We ran HSE06@PBE on sanmartinite (ZnWO4) (sheared by +1.5% between the [100] and [010] axes) and found that its theoretical energy band gap is 4.65 eV.